When the iron nitride Fe3N (P-6m2, hexagonal) is calculated with DFT-HSE06, the computed band gap is 0.0 eV.
We ran r2SCAN+D3(BJ) on C14H18Br2N2Pd (P-1, triclinic) (external pressure of 6 GPa) (remark: doubtful) and found that its mean electron mass is 2.72 m_e.
We ran DFT-r2SCAN on intermetallic Nb4VRh5 (P4/mmm, tetragonal) (biaxially strained by -0.75% in the (001) plane) and found that its strain normal to the (001) plane is 0.671 %.
We ran DFT-r2SCAN on CrMgRbCsH6 (P3m1, trigonal) (antiferromagnetic order between adjacent (0001) planes) and found that its largest spin moment on one atom is 1.594 μB and its energy relative to the ferromagnetic start is -2.50 meV per Cr atom.
When Ba4SbTe2Cl (I4/mmm, tetragonal) is calculated with r2SCAN+rVV10, the computed smallest direct gap is 0.876 eV.
When ZnCdMgSe2S (P1, triclinic) is calculated with DFT-HSE06, the lattice constant a is 5.822 Å, the lattice constant b is 5.827 Å, the lattice constant c is 9.257 Å, the density is 4.368 g/cm³ and the mean distance to the nearest neighbour is 2.471 Å.
When intermetallic Ta3W4 (I4/mmm, tetragonal) is calculated with PET-OMat-S (machine-learned potential), the energy of formation is -0.1 eV/atom.
We ran DFT-PBEsol on the scandium gallium aluminum nitride Sc2GaAlN4 (I-4, tetragonal) and found that its elastic constant C13 is 149.7 GPa, its elastic constant C33 is 187.1 GPa, its elastic constant C44 is 98.59 GPa, its Poisson's ratio (Hill average) is 0.349, its longitudinal speed of sound in a polycrystal is 7.738 km/s and its transverse speed of sound in a polycrystal is 3.729 km/s.
We ran HSEsol on NiTaF6 (I4/mmm) (remark: doubtful) and found that its computed band gap is 1.0 eV.
We ran evGW0@r2SCAN on CrW2Se4Te2 (P3m1, trigonal) (external pressure of 6 GPa) and found that its computed smallest direct gap is 0.894 eV.
We ran DFT-PBEsol on W2CrMo (P4/mmm) and found that its energy of formation is 0.1 eV/atom.
When intermetallic Fe3PtNi2 (P3m1, trigonal) is calculated with HISS, the computed band gap is 0.0 eV.
When Ni2Pd2Au3In2 (P1) (P1 order) is calculated with r2SCAN+rVV10 (remark: doubtful: it includes the strain energy of another functional's geometry), the energy of formation is -0.2 eV/atom.
We ran DFT-PBEsol on the cesium indium chloride Cs2InCl5 (P4/mmm, tetragonal) ([100] axis strained uniaxially by +1%) and found that its volume is 35 Å³/atom.
We ran DD-RSH-CAM on HfSiO4 (F-43m) (+2.4% uniaxial strain along [110]) and found that its computed smallest direct gap is 9.467 eV.
We ran OFR2 on intermetallic Ni2Co3Ru5 (Amm2, orthorhombic) (ordered, space group Amm2, 50% unlike pairs) (remark: doubtful: it includes the strain energy of another functional's geometry) and found that its energy relative to the Amm2 order with 60% unlike pairs is 12.73 meV/atom.
When Mg3ZnPb2S4Se2 (P1) (+1.5% biaxial strain in the (001) plane) is calculated with DFT-HSE06, the computed band gap is 2.6 eV.
When the indium gallium aluminum arsenide In2Ga3Al3As8 (P3m1, trigonal) (ordered, space group P3m1, 40% unlike pairs) is calculated with DFT-r2SCAN, the energy of formation is -0.5 eV/atom.
We ran Stillinger-Weber (force field) on Hg4SSeTe2 (P1) and found that its bulk modulus is 49 GPa.
When intermetallic UPt2Al3 (P6/mmm, hexagonal) is calculated with HISS (remark: not the ground state; doubtful), the lowest optical phonon at the zone centre (negative if imaginary) is 75.68 cm⁻¹.
When intermetallic Ru3Pt (Imm2, orthorhombic) is calculated with r2SCAN+rVV10, the energy of formation is 0.1 eV/atom.
When GaMgCo2Ir2Ti2 (P-4m2, tetragonal) is calculated with r2SCAN+rVV10, the volume is 14 Å³/atom.
When SnGeSSe (P2_1/m, monoclinic) is calculated with r2SCAN+rVV10, the energy of formation is -0.4 eV/atom.
When Sc2CuIn3 (P3m1) is calculated with DFT-PBEsol, the elastic constant C33 is 105.1 GPa, the elastic constant C44 is 53.31 GPa, the Poisson's ratio (Hill average) is 0.264, the longitudinal speed of sound in a polycrystal is 4.491 km/s, the transverse speed of sound in a polycrystal is 2.544 km/s and the elastic Debye temperature is 306.7 K.